am-InGaZnO4, Zn atom (bonded to 4 O; 2.95 Å from the defect) at interstitial H (charge -1; as a hydroxyl; nearest metals Zn at 2.4 Å, Zn at 2.5 Å, In at 2.6 Å, Zn at 3.0 Å and Ga at 3.4 Å)
functional: DFT-r2SCAN
remark: not checked against measurements; a learned potential made the glass; metals trap two of the electrons, and in HSE06 such forms are almost never as stable as charge +1; without the cell's charged background, about 0.2 eV higher per unit of positive charge; with the core hole its sign may differ
initial-state ΔBE(Zn 1s) vs. the Zn mean in the defect-free film: -0.54 eV
ΔEB(Zn 1s, initial state) with respect to the same site in the defect-free cell: -0.61 eV